Simulation summary

Q: What does SCAN give for Zn2GeSiN4 in I-42m?
A: The calculated largest eigenvalue gap in the neighborhood of the Fermi level is 2.194 eV and the calculated highest occupied to lowest unoccupied eigenvalue gap is 2.194 eV.

Q: What does GW (G0W0 from r2SCAN) give for Ru substituting for Fe in Sr2FeO3F in I4mm (1 in 4)?
A: The calculated largest eigenvalue gap in the neighborhood of the Fermi level is 1.785 eV and the calculated highest occupied to lowest unoccupied eigenvalue gap is 1.785 eV.

Task: estimate the PBEsol result for neutral He_i in Na3MoO3F3 in R3 (30-atom cell).
Answer: calculated largest eigenvalue gap in the neighborhood of the Fermi level 3.941 eV and calculated highest occupied to lowest unoccupied eigenvalue gap 3.941 eV

Q: What does HSE06 give for Be_Mg in Mg2Cd3HgTe6 in P-4m2 (1 in 8)?
A: The calculated largest eigenvalue gap in the neighborhood of the Fermi level is 1.554 eV and the calculated highest occupied to lowest unoccupied eigenvalue gap is 1.554 eV.

Q: What does HSE06 give for Yb_Si (site 1 of 2) in keatite (silica) in P43212 (1 in 12) (remark: doubtful)?
A: The calculated largest eigenvalue gap in the neighborhood of the Fermi level is 4.333 eV.
When undoped SiO2 (quartz, P3121) is measured, the band gap is 9.0 eV (approximate).

Task: estimate the PBEsol0 result for P substituting for S in MgCd2HgS4 in I-42m (1 in 16) (remark: doubtful: the run may have ended in a false, metastable or unconverged electronic or spin state).
Answer: calculated largest eigenvalue gap in the neighborhood of the Fermi level 1.281 eV and calculated highest occupied to lowest unoccupied eigenvalue gap 0.000 eV

Q: What does r2SCAN give for MgHgSe2 in Pna21?
A: The calculated largest eigenvalue gap in the neighborhood of the Fermi level is 1.280 eV and the calculated highest occupied to lowest unoccupied eigenvalue gap is 1.280 eV.

Q: What does HSE12 give for Bi_Sb in In3GaAs2Sb2 in Pmm2 (1 in 8)?
A: The calculated largest eigenvalue gap in the neighborhood of the Fermi level is 0.262 eV and the calculated highest occupied to lowest unoccupied eigenvalue gap is 0.262 eV.

Q: What does evGW0@r2SCAN give for vanadium incorporated on the Zr sublattice in ZrSnS4 in P21 (1 in 4)?
A: The calculated largest eigenvalue gap in the neighborhood of the Fermi level is 0.992 eV and the calculated highest occupied to lowest unoccupied eigenvalue gap is 0.992 eV.

Q: What does DD-RSH-CAM give for zircon-type hafnium silicate?
A: The calculated largest eigenvalue gap in the neighborhood of the Fermi level is 9.117 eV and the calculated highest occupied to lowest unoccupied eigenvalue gap is 9.117 eV.
When HfSiO4 (amorphous) is measured, the band gap is 6.0 eV.

Task: estimate the r2SCAN result for a neutral O interstitial in Cd2InSbO6 in R3 (30-atom cell).
Answer: calculated largest eigenvalue gap in the neighborhood of the Fermi level 1.345 eV and calculated highest occupied to lowest unoccupied eigenvalue gap 1.345 eV

Task: estimate the r2SCAN result for K substituting for Sr (site 3 of 3) in Sr3Sc4O9 in R3 (1 in 6).
Answer: calculated largest eigenvalue gap in the neighborhood of the Fermi level 3.731 eV and calculated highest occupied to lowest unoccupied eigenvalue gap 0.000 eV